Simulation summary

## Ag3ZrNbS5 (silver zirconium niobium sulfide) (P-1)
r2SCAN+rVV10 results
density: 5.58 g/cm³
energy above competing phases: 15 meV/atom
cohesive energy: 4.70 eV/atom
states at Fermi level: 0.07 per eV per atom

## W3Te4 (tungsten telluride) (R-3), spin-restricted
r2SCAN+rVV10 results
formation energy: -0.1 eV per atom

## Cd3IrO6 (cadmium iridium oxide) (P-31c)
DFT (r2SCAN) results
computed band gap: 0.5 eV

## intermetallic BaTa3Zn5 (P2/c)
DFT (r2SCAN) results
magnetic moment: 0.0 μB per atom

## Ni3NbO6 (nickel niobium oxide) (P-1)
r2SCAN+U results
density: 5.88 g/cm³
energy above competing phases: 43 meV/atom
states at Fermi level: 0.07 per eV per atom

## CuIn2Ge2N5 (P1)
DFT (r2SCAN) results
magnetic moment: 0.0 μB per atom

## CuCo3O4 (copper cobalt oxide) (C2/m)
r2SCAN+U results
formation energy: -1.1 eV per atom

## NaLaAu2As2 (sodium lanthanum gold arsenide) (Pnnm)
r2SCAN with spin-orbit coupling results
band gap by r2SCAN with spin-orbit coupling: 0.00 eV

## BaFeTe3 (barium iron telluride) (P-1)
DFT (r2SCAN) results
volume: 35 Å³ per atom

## Ca3Ru (R-3c)
DFT (r2SCAN) results
volume: 33 Å³ per atom

## Cu3ZnFe8O16 (P1)
r2SCAN+U results
formation energy: -1.5 eV per atom

## Ti2Ta2N3 (titanium tantalum nitride) (R-3m)
DFT (r2SCAN) results
volume: 11 Å³ per atom

## SrZrO3 (strontium zirconium oxide) (R-3)
DFT (r2SCAN) results
formation energy: -3.5 eV per atom
experiment: SrZrO3 (Pnma): formation enthalpy = -1767.3 kJ/mol (298 K)

## pre-perovskite PbTiO3 (I4/m)
r2SCAN+rVV10 results
formation energy: -2.6 eV per atom
experiment: PbTiO3 (distorted CaTiO3 type, P4mm): formation enthalpy = -286.5 kcal/mol (298 K)

## CuNiO2 (Cmme)
r2SCAN+U results
magnetic moment: 0.0 μB per atom

## GeSbAsSe5 (C2/m)
r2SCAN+rVV10 results
formation energy: -0.2 eV per atom